Calculations on WCrMn (space group #74) with PET-OMat-S (machine-learned potential) yield a lowest optical phonon at the zone centre (negative if imaginary) of 116.9 cm⁻¹.
With MEAM (force field), we obtain for Fe6CoNi3 (space group #99) a lowest optical phonon at the zone centre (negative if imaginary) of 55.19 cm⁻¹.
Calculations on ordered Cd0.75Zn0.25Se (space group #215) with PBEsol yield a lowest optical phonon at the zone centre (negative if imaginary) of 42.70 cm⁻¹ and a birefringence (extraordinary less ordinary index) of 0.000.
Calculations on Sc8SnPb3N2 (space group #38) with PET-OMat-S (machine-learned potential) yield a lowest optical phonon at the zone centre (negative if imaginary) of 67.55 cm⁻¹.
With vdW-DF3-opt2, we obtain for Ba2CdSeO6 (space group #225) a lowest optical phonon at the zone centre (negative if imaginary) of 31.49 cm⁻¹.
Calculations on hexagonal close-packed nickel (-2% biaxial strain in the (10-10) plane) with MEAM (force field) yield a lowest optical phonon at the zone centre (negative if imaginary) of 168.8 cm⁻¹.
With HSE06, we obtain for Cr2NiSn3 (space group #65) (remark: doubtful) a lowest optical phonon at the zone centre (negative if imaginary) of 70.58 cm⁻¹.
Calculations on Ni2CuAl4 (space group #166) with MACE-MPA-0 (machine-learned potential) yield a lowest optical phonon at the zone centre (negative if imaginary) of 117.1 cm⁻¹.